Simulation summary

r²SCAN predicts that an extra Mg atom in amorphous ZrO2 (charge +2, mean over cells' lowest sites) (remark: a learned potential made the glass) has a Bader charge on the Mg atom of 1.76 e and a total spin moment of the cell of 0.0 μB.